{"compound": "Li2BaP2", "space_group": "I4/mmm, #139", "method": "DD-r2SCANH with spin-orbit coupling", "calculated band gap [eV]": 1.04}
{"compound": "BaSnP", "space_group": "P4/nmm, #129", "method": "HSE06", "calculated band gap [eV]": 0.00}
{"compound": "RbGe3As3", "space_group": "Pnma, #62", "method": "DD-r2SCANH with spin-orbit coupling", "calculated band gap [eV]": 1.64}
{"compound": "Ca3Co2O7", "space_group": "Cmc21, #36", "method": "HSE06", "calculated band gap [eV]": 1.69}
{"compound": "chalcopyrite BeSiAs2", "method": "G0W0 with spin-orbit coupling", "calculated band gap [eV]": 1.81}
{"compound": "LiGaGe-type LiZnSb", "method": "HSE06", "calculated band gap [eV]": 1.03}
{"compound": "SrYF5", "space_group": "C2/c, #15", "method": "DD-r2SCANH with spin-orbit coupling", "calculated band gap [eV]": 12.59}
{"compound": "SrAg2GeSe4", "space_group": "I222, #23", "method": "HSE06", "calculated band gap [eV]": 0.79}
{"compound": "Al16Sb15AsO48", "space_group": "R3", "method": "HSE06", "calculated band gap [eV]": 3.89}
{"compound": "CaHg2Se2S", "space_group": "Cmc21", "method": "r2SCAN+rVV10", "calculated band gap [eV]": 1.06}
{"compound": "K2BaTa2O7", "space_group": "I4/mmm, #139", "method": "HSE06", "calculated band gap [eV]": 3.58}
{"compound": "Zn14AuGaTi16O48", "space_group": "R3, #146", "method": "HSEsol", "calculated band gap [eV]": 3.41}